Calculated properties

Task: estimate the LDA result for Bi2O2IBr (No. 31) (remark: doubtful: it includes the strain energy of another functional's geometry).
Answer: energy relative to the composition-weighted average of BiOBr and BiOI in their Pnma forms 12.40 meV per atom

Q: What does LDA give for Bi4O4IBr3 (No. 6) (remark: doubtful: it includes the strain energy of another functional's geometry)?
A: The energy relative to the composition-weighted average of BiOBr and BiOI in their Pnma forms is 6.225 meV per atom.